1. trigonal NaMnTe2 (space group No. 164): r2SCAN (remark: the magnetic order is undecided) net magnetization 1.00 μB/atom
2. Hf2Zr3Au3B (space group P63/mcm): r2SCAN+rVV10 E_form -0.59 eV atom⁻¹